First-principles data

When FeIr2Pd (R3m) is calculated with HSE, the magnetic moment is 0.8 Bohr magnetons per atom. We ran GGA-PBEsol on Co2RuNiCu3 (Amm2) and found that its magnetic moment is 0.2 Bohr magnetons per atom. We ran r2SCAN+rVV10 on FeCo2Pt3Ni2 (P4mm) and found that its magnetic moment is 1.2 Bohr magnetons per atom. When OsInO4 (P2_1/c) is calculated with r²SCAN, the magnetic moment is 0.4 Bohr magnetons per atom. When ZrCoPt2(100) surface (I4/mmm) (d_slab = 5.8 Å) is calculated with AM05, the magnetic moment is 0.4 Bohr magnetons per atom. When Fe4Ni3(11-20) surface (R3m) (d_slab = 3.7 Å) is calculated with GGA-PBEsol, the magnetic moment is 1.9 Bohr magnetons per atom. When Fe5Al6 (Immm) is calculated with mBEEF, the magnetic moment is 0.7 Bohr magnetons per atom. We ran optB86b-vdW on Mn2B(100) surface (I4/mcm) (d_slab = 10.0 Å) (remark: doubtful) and found that its magnetic moment is 0.4 Bohr magnetons per atom. We ran r²SCAN on NbCrGaC(11-20) surface (P6_3mc) (d_slab = 7.5 Å) and found that its magnetic moment is 0.5 Bohr magnetons per atom. When an atomically thin sheet of VTe4 (P4/nbm) (1 monolayer) is calculated with rVV10, the magnetic moment is 0.2 Bohr magnetons per atom. When EuCdSn(10-10) surface (P6_3mc) (d_slab = 4.2 Å) is calculated with HSE, the magnetic moment is 2.3 Bohr magnetons per atom. We ran GGA-PBEsol on U2Pd2In(100) surface (P4/mbm) (d_slab = 3.7 Å) and found that its magnetic moment is 1.0 Bohr magnetons per atom. We ran r2SCAN+D3(BJ) on TaVSn2Se8 (P-1) and found that its magnetic moment is 0.2 Bohr magnetons per atom. We ran HSE on FeCo3(10-10) surface (P-3m1) (d_slab = 8.5 Å) and found that its magnetic moment is 2.1 Bohr magnetons per atom. We ran DFT-LDA on Ni3Cu (Imm2) and found that its magnetic moment is 0.4 Bohr magnetons per atom. We ran GGA-PBEsol on AgCoF4(010) surface (Cmmm) (d_slab = 14.5 Å) (remark: not the ground state) and found that its magnetic moment is 0.6 Bohr magnetons per atom. We ran HSE on TbTi2Ga4(101) surface (I4/mmm) (d_slab = 4.2 Å) and found that its magnetic moment is 1.2 Bohr magnetons per atom. We ran GGA-PBEsol on RuCo4AlSi4 (Amm2) and found that its magnetic moment is 0.2 Bohr magnetons per atom. We ran r2SCAN+rVV10 on LiMnF4(010) surface (P2_1/c) (d_slab = 11.6 Å) and found that its magnetic moment is 0.7 Bohr magnetons per atom. When AgAuCu2F12 (C2) is calculated with GGA-PBEsol, the magnetic moment is 0.0 Bohr magnetons per atom. We ran WC on Co4Fe3Ni (P-6m2) and found that its magnetic moment is 1.8 Bohr magnetons per atom. When Mo4AlS8(001) surface (I-4m2) (d_slab = 9.7 Å) is calculated with HISS, the magnetic moment is 0.1 Bohr magnetons per atom. We ran GGA-PBEsol on CoPtNi2Si5(11-20) surface (P3m1) (d_slab = 3.7 Å) and found that its magnetic moment is 0.1 Bohr magnetons per atom. We ran DFT-LDA on CdMn2Br6 (C2/m) and found that its magnetic moment is 1.1 Bohr magnetons per atom. When L12 Mn3Sb(111) surface (Pm-3m) (d_slab = 8.7 Å) is calculated with r2SCAN+rVV10, the magnetic moment is 3.0 Bohr magnetons per atom. We ran r²SCAN on Hf3VS4Se4 (Pm) and found that its magnetic moment is 0.1 Bohr magnetons per atom. We ran vdW-DF2 on CoPdNi2 (P4/mmm) and found that its magnetic moment is 0.8 Bohr magnetons per atom. We ran HISS on EuPtGe (P213) and found that its magnetic moment is 2.3 Bohr magnetons per atom. When Fe2Pd7 (Fmmm) is calculated with GGA-PBEsol, the magnetic moment is 1.0 Bohr magnetons per atom. We ran GGA-PBEsol on Ti3Mo2Co (P4/mmm) and found that its magnetic moment is 0.0 Bohr magnetons per atom. In experiments on Fe3Si (Fm-3m), the saturation moment per atom is 1.27 μB (D0_3, 6.5 K, bulk, prepared at 800 C). We ran GGA-PBEsol on D03 Fe3Si and found that its magnetic moment is 1.2 Bohr magnetons per atom. We ran GGA-PBEsol on PrAgSb2 (P4/nmm) and found that its magnetic moment is 0.5 Bohr magnetons per atom.